Calculated properties

two-step rhodium thermal ALD on a Rh(111) substrate with a Rh(hfacac)(CO)2–O2 pulse sequence, doses: 10 Pa for 2 s then 100 Pa for 10 s, with 5 s purges, hfac: hexafluoroacetylacetonate; a mean-field microkinetic model on r2SCAN+rVV10//rev-vdW-DF2 (worse than guessing on published processes) (remark: this model missed its lab check; the model has no sink for the precursor's carbon, so any that stays limits growth; the slab's lower magnetic state isn't used; no growth of Rh, with solid Rh2O3 favoured; that may be false, as this functional puts deposition too far uphill; not yet steady); net Rh growth per cycle (300 °C) 0.10 atoms/nm²